DFT results

Q: What does DFT (r2SCAN) give for N at the Σ5 (210)[001] symmetric tilt grain boundary in fcc Rh (most stable interstitial site, one solute atom per 0.81 nm²) (remark: this method missed its lab check)?
A: The energy change on moving the solute from an interstitial site in bulk Rh to the segregation site is -1.19 eV.